First-principles data

r²SCAN+rVV10 gives the reaction In-O + HBr → In-Br + H-O of one molecule with one In-O bond in amorphous In2O3 (at one 2.24 Å bond picked for a low transition state, with the attacked In bonded to 5 O, and the leaving O to 4 In at angles of 97°, 101° and 135° to the bond, in the product) (remark: a learned potential made the glass; other bonds change too; the molecule falls apart with no barrier) a Bader effective charge of the In being attacked of 1.89 e, a Bader effective charge of the departing O atom of -1.28 e, an atoms-in-molecules (AIM) net charge of the molecule's bromine of -0.63 e and a net Bader charge on the transferring H of 0.58 e.

r²SCAN+rVV10 predicts that the reaction In-O + H2 → In-H + H-O of one molecule with one In-O bond in amorphous InGaZnO4 (at one 2.18 Å bond picked as typical, with the attacked In bonded to 5 O, and the leaving O to 1 Ga, 1 Zn and 1 In at angles of 114° and 126° to the bond, before the molecule comes) (remark: a learned potential made the glass) has a Bader effective charge of the In being attacked of 1.89 e and a Bader effective charge of the departing O atom of -1.29 e.